| crystal | space group | method | remark | ω_max(Γ) [cm-1] |
|---|---|---|---|---|
| YAu2Si2 | I4/mmm | DFT-PBEsol | without LO-TO splitting | 488 |
| LiFeF6 | P312 | DFT-HSE06 | without LO-TO splitting | 688 |